When TiPdAg$_2$ (Pmmn, no. 59) is calculated with SCAN, the DOS near E$_F$ (about ±0.2 eV) is 0.636 states/eV per atom.
We ran DFT (PBEsol) on ZrV$_2$CN$_2$ (Imm2, no. 44) and found that its DOS near E$_F$ (about ±0.2 eV) is 0.580 states/eV per atom, its G$_H$ is 145.2 GPa, its VRH Young's modulus is 371.6 GPa, its orientationally averaged unscreened plasma frequency is 4.766 eV, its (ρλ)_avg over directions is 8.801 10⁻¹⁶ Ω m² and its Poisson's ratio from the Hill-averaged bulk and shear moduli is 0.280.